DFT results

Calculations on VCr3W2 (space group #38) with DFT-r2SCAN yield a mean interatomic distance between chromium and its 8 nearest neighbouring atoms of 2.565 Å.
With DFT-r2SCAN, we obtain for V4Cr3Fe (space group #5) a mean interatomic distance between chromium and its 8 nearest neighbouring atoms of 2.486 Å and a mean interatomic distance between iron and its 8 nearest neighbouring atoms of 2.489 Å.